* Si(100)-(2×1) with the dangling bond of each dimer atom saturated by H, band of the symmetric C-H stretch of CH3 bonded to O (one mode per cell) at the reacting site after the step Si-H* + Hf(MeCp)2Me(OMe) → Si-Hf(MeCp)2(OMe)* + CH4, A_cell = 1.2 nm²: rev-vdW-DF2 (remark: the product may have lower forms) harmonic wavenumber 2873 cm-1
* molybdenite (molybdenum disulfide) (space group P6₃/mmc), Nb_Mo-N_S, 2H polytype, at the measured lattice, charge -1, Cs symmetry, local vibrational mode: the 4th highest of 4, mostly of atoms other than the defect's N, in a phonon gap: r²SCAN (remark: its lab check passed, but had no case like this) harmonic wavenumber 252 cm-1
* α-cristobalite SiO2(101) with 4.9 single silanols per nm², band of the O-H stretch of OH bonded to Hf (one mode per cell) at the reacting site after the step O-HfI3* + H2O → O-HfI2(OH)* + HI (earlier: HfI4 binds at O-H and loses I as HI), 1.6 nm² cell: rev-vdW-DF2 (remark: such values missed their lab check in r2SCAN+rVV10; the product may have lower forms) harmonic wavenumber 3690 cm-1
* hexagonal lanthanum oxide (space group P3̄m1), Hᵢ-Ge_La, charge +2, C1 symmetry, further mode above the host's phonon bands: the highest of 4, largest on an O with 1 Ge, 3 La and 3 O as neighbours: r²SCAN harmonic wavenumber 729 cm-1
* aminated monoclinic HfO2(001), with 3.8 bridging NH2 and 3.8 bridging OH per nm², gain peak (mostly the symmetric N-H stretch of weakly hydrogen-bonded NH2 bonded to two Hf) in the infrared difference spectrum (after less before, reacting groups only, field normal to the surface, 20 cm-1 line width) of the step N-H* + HfCl4 → N-HfCl3* + HCl, 1.1 nm² cell: r²SCAN+rVV10 (remark: such values missed their lab check in r2SCAN+rVV10; the product may have lower forms) harmonic wavenumber 3447 cm-1
* β-Si3N4(0001) with 6.0 NH2 and 6.0 NH per nm², band of the rock of CH3 bonded to N (the 2nd highest in wavenumber of 3 such; one mode per cell) at the reacting site after the step N-Hf(NH2)(NMe2)2* + NH3 → N-Hf(NH2)2(NMe2)* + HNMe2 (earlier: Hf(NMe2)4 binds at N-H and loses NMe2 as HNMe2, then NH3 replaces the grafted group's NMe2 with NH2, releasing HNMe2), 1.5 nm² cell: rev-vdW-DF2 (remark: such values missed their lab check in r2SCAN+rVV10; the product may have lower forms) harmonic wavenumber 1113 cm-1
* amorphous InGaZnO4 with 6.9 OH per nm², band of the rock of CH3 bonded to Al (the higher in wavenumber of 2 such; 2 modes per cell) at the reacting site after the step O-H* + AlMe3 → O-AlMe2* + CH4, 1.2 nm² cell: PBEsol (remark: such values missed their lab check in r2SCAN+rVV10; one small patch, and a learned potential made the glass; the product may have lower forms) harmonic wavenumber (intensity-weighted mean) 680 cm-1
* clean Ir(111), band of the umbrella of CH3 bonded to Al (one mode per cell) at the reacting site before the step Cl* + AlMe2* → AlMe2Cl (earlier: AlMe2Cl monomer dissociates at its bond to Cl), A_cell = 1.0 nm²: PBEsol (remark: such values missed their lab check in r2SCAN+rVV10) harmonic wavenumber 1136 cm-1
* GaN (gallium nitride), V_Ga-Si_Ga, charge -2, C1 symmetry, local vibrational mode: the 3rd highest of 6 found about its light atoms, mainly a stretch of N-Si: RPBE at r²SCAN's lattice (remark: the defect has a further local mode, which wasn't calculated; may lie within the host's longitudinal optical band) harmonic wavenumber 743 cm-1
* zinc-blende GaP (space group F-43m), Mg on Ga's site next to interstitial H, charge 0, Cs symmetry, local vibrational mode: the highest of 6, mainly a stretch of P-H: RPBE at r²SCAN's lattice (remark: the cell may be too small; rough, as the stretch pulls hard on its neighbours) harmonic wavenumber (64-site cell, one k-point) 2288 cm-1
* clean Cu(110), band of the symmetric Si-C stretch of CH3 bonded to Si (one mode per cell) at the reacting site after the step SiMe3(NMe2) → SiMe3* + NMe2*, A_cell = 1.1 nm²: rev-vdW-DF2 (remark: such values missed their lab check in r2SCAN+rVV10; the product may have lower forms) harmonic wavenumber 594 cm-1
* AlAs (aluminum arsenide), Hᵢ-C_As, charge 0, C3v symmetry, local vibrational mode: the 7th highest of 9, in a phonon gap: r²SCAN (remark: its lab check passed, but had no case like this) harmonic wavenumber 295 cm-1, harmonic wavenumber (¹³C in place of ¹²C at the defect's C) 292 cm-1